Crystal; Space group; System; Functional; Remark; Result; experiment
Lu2BiAsO8; C2; on the lattice of Lu2BiSbO8; PBEsol; -; lowest zone-centre optic mode frequency (negative when imaginary) 89.74 1/cm; -
Ta2Tl; I4/mmm; -; HISS; -; cell volume per atom 19.3 Å³ per atom; -
ordered CuIn0.5Al0.5S0.5Se1.5; P1; -; WC; -; directional harmonic mean hole mass ⟨1/mh*⟩⁻¹ 0.253 m_0; -
Ag2CsKS4Zr; P2; +2.4% (010) biaxial strain; DD-RSH-CAM; -; theoretical lowest direct band-gap energy E_dir 4.438 eV; -
AgCaSe4SrY; P2/m; -; rev-vdW-DF2; -; cell volume per atom 26.4 Å³ per atom; -
BiNbO4; Cmc2_1; +0.75% [010] uniaxial strain; r2SCAN; -; theoretical band gap 2.75 eV; unstrained BiNbO4 (phase not stated): band gap = 2.6 eV
Al7As5Sb2; I-4m2; -; GFN1-xTB (tight binding); -; lowest zone-centre optic mode frequency (negative when imaginary) -43.88 1/cm; -
SrMgRh2N2; P4/mmm; -; HSE06; -; B0 109 GPa; -
Cd2HgS2Se; P1; -; rVV10; -; theoretical band gap 0.49 eV; -
Mo3W5; I-4m2; -; PET-OMAD-S (machine-learned potential); without LO-TO splitting; highest Γ-point phonon frequency 239 1/cm; -
As3Ga5InSb3; P3m1; +2.4% (0001) biaxial strain; N12; -; cell volume per atom 27.5 Å³ per atom; -
CaCuNP; P4/nmm; -; HSE03; -; cell volume per atom 14.4 Å³ per atom; -